Computed values

Within PBEsol+D3(BJ), neutral O in an interstitial position in ordered In$_{0.875}$Ga$_{0.125}$P$_{0.5}$As$_{0.5}$ (Pmm2, orthorhombic) (simulation box of 32 atoms) is found to have a calculated E$_{LUMO}$ − E$_{HOMO}$ of 0.144 eV.
A Cr atom occupying a Ti lattice site in L12 Rh$_3$Ti (substitution level 1/8) was studied in WC, where its near-Fermi-level density of states (DOS, window half-width ≈ 0.4 eV) equals 0.852 states/eV per atom.
InCdCsP$_2$(100) (C2/m, monoclinic) (20.5 Å slab) was studied in r2SCAN+SOC, where its ionization potential (IP) equals 3.7 eV.
Within r2SCAN+rVV10, a neutral Ca interstitial in CaMn2NAs (Cmcm) (30-atom cell) is found to have a total spin magnetic moment of the cell of 0.001 μB and a maximum atom-resolved spin moment of 3.349 μB.
The (100) surface of SrPdSi3 (I4mm) (10.7 Å film) was studied in DFT-LDA, where its work function φ equals 3.9 eV.
Ni$_4$MnGe(100) (C2/m, monoclinic) (7.5 Å slab) was studied in GGA-PBEsol, where its near-Fermi-level density of states (DOS, window half-width ≈ 0.2 eV) equals 0.915 states/eV per atom, its spin polarisation near the Fermi level equals 2.40 % and its maximum atom-resolved spin moment equals 2.934 μB.
GaNiPtRh(110) (F-43m, cubic) (4.2 Å slab) was studied in N12, where its work function φ equals 4.7 eV.
Within r²SCAN, a neutral Ni vacancy (next to 5 Si and 3 Ti) in Ti2CoNi2Si4 (P3m1) (36-atom cell, from the pure elements) is found to have an E$_f$ of 2.2 eV.
InSc$_3$Mg(001) (Cmcm, orthorhombic) (9.3 Å slab) was studied in BEEF-vdW, where its near-Fermi-level density of states (DOS, window half-width ≈ 0.2 eV) equals 1.363 states/eV per atom.
Within GGA-PBEsol, ordered Sn$_{1.5}$Si$_{3.5}$C (Cm, monoclinic) is found to have a volumetric mass density of 4.387 g/cc, a mean nearest-neighbour distance of 2.172 Å, an a of 11.68 Å, a lattice parameter b of 3.204 Å, a unit-cell parameter c of 11.79 Å and a lattice angle β of the conventional cell of 98.42 °.
Y$_2$Se$_2$Te(010) (Immm, orthorhombic) (8.4 Å slab) was studied in WC (remark: doubtful: it includes the strain energy of another functional's geometry), where its surface energy equals 0.4 J/m².
Within MS1, PbTe$_2$(100) (I4/mcm, tetragonal) (6.9 Å slab) is found to have a near-Fermi-level density of states (DOS, window half-width ≈ 0.2 eV) of 0.129 states/eV per atom.
Ta$_2$PtSe$_6$ (C2/m, monoclinic) was studied in r2SCAN+rVV10, where its formation energy per atom equals -0.8 eV/atom.
Within PET-OMat-S (machine-learned potential), NiNbZrSi$_2$ (C2/m, monoclinic) is found to have a formation energy per atom of -0.8 eV/atom.
The (001) surface of Ca3InN3 (Cmcm) (10.0 Å film) was studied in HSE, where its E$_{vac}$ − E$_{CBM}$ equals 2.9 eV.
ordered In$_{0.6}$Al$_{0.4}$P$_{0.2}$Sb$_{0.8}$(11-20) (R3m, rhombohedral) (8.8 Å slab) was studied in PBEsol+D3 (remark: doubtful: it includes the strain energy of another functional's geometry), where its surface energy equals 0.6 J/m².
Sc substituting for Ni in Ni2B (I4/mcm) (1 in 16) was studied in OFR2, where its near-Fermi-level density of states (DOS, window half-width ≈ 0.4 eV) equals 0.564 states/eV per atom.
A neutral Gd vacancy in GdPd2O4 (I41/a) (28-atom cell) was studied in GGA-PBEsol, where its near-Fermi-level density of states (DOS, window half-width ≈ 0.4 eV) equals 0.645 states/eV per atom, its spin polarisation near the Fermi level equals 14.43 % and its maximum atom-resolved spin moment equals 6.851 μB.
VIn2Ga2 (Fmmm) was studied in BEEF-vdW (remark: doubtful: it includes the strain energy of another functional's geometry), where its formation energy per atom equals 0.0 eV/atom.
Within HSE, PtZrS$_3$Te (P3m1, trigonal) is found to have a calculated largest gap near E$_F$ of 0.573 eV and a calculated E$_{LUMO}$ − E$_{HOMO}$ of 0.573 eV.
Within mBEEF, In2ZrI6 (R-3) is found to have a calculated E$_{gap}$ of 1.6 eV.
Within PBEsol+DMFT, a vanadium atom occupying a Co lattice site in dicobalt boride (I4/mcm, tetragonal) (x_V = 25%) is found to have a largest persistent d-electron local moment in the paramagnet of 0.404 μB and a maximum instantaneous local moment of a d shell of 1.815 μB.
Within vdW-DF-C09, Sb substituting for Mo (3-fold site) in MoReS3Te (Pm) (1 in 4) (remark: doubtful: it includes the strain energy of another functional's geometry) is found to have a substitution energy E$_{sub}$ of 3.6 eV.
A neutral O monovacancy (next to 3 Mg and 1 Pd) in PdMg$_2$O$_4$ (Imma, orthorhombic) (relative to the pure elements, supercell of 56 atoms) was studied in GGA-PBEsol, where its E$_f$ equals 3.3 eV.
Experimentally, InP (F-43m) has a band gap of 1.41 eV (direct). Within mBJ, ZB indium monophosphide is found to have a calculated largest gap near E$_F$ of 1.545 eV and a calculated E$_{LUMO}$ − E$_{HOMO}$ of 1.545 eV.
Within GGA-PBEsol, a Sc atom occupying an In lattice site (site 2 of 2) in In$_3$La$_9$O$_2$ (P-3m1, trigonal) (substitution level 1/6) is found to have a near-Fermi-level density of states (DOS, window half-width ≈ 0.4 eV) of 1.097 states/eV per atom.
Within HSE, ordered Hg$_{0.5}$Zn$_{0.5}$Te(110) (I-42d, tetragonal) (13.4 Å slab) is found to have a surface energy of 0.2 J/m².
A neutral Ge vacancy in AgAlGeS4 (I-4) (35-atom cell, from the pure elements) was studied in MACE-MPA-0 (machine-learned potential), where its E$_f$ equals 2.7 eV.
An As atom occupying a N lattice site in ordered Hf$_2$In$_{0.5}$Ga$_{0.5}$N (P-6m2, hexagonal) (substitution level 1/8) was studied in OFR2, where its near-Fermi-level density of states (DOS, window half-width ≈ 0.4 eV) equals 0.341 states/eV per atom.
Within HSE, a neutral Y vacancy (site 1 of 2) in Y4SnC2Bi (P-6m2) (32-atom cell) is found to have a near-Fermi-level density of states (DOS, window half-width ≈ 0.4 eV) of 0.334 states/eV per atom.
Nb$_2$Hf$_3$C$_3$N$_2$ (I4/mmm, tetragonal) was studied in HSE (remark: doubtful: it includes the strain energy of another functional's geometry), where its formation energy per atom equals -1.2 eV/atom.
Within HSE, a Ta atom occupying a Ti lattice site in Ir$_7$Ti$_4$Si$_6$ (Im-3m, cubic) (substitution level 1/8) (remark: doubtful: it includes the strain energy of another functional's geometry) is found to have a substitution energy E$_{sub}$ of 1.5 eV.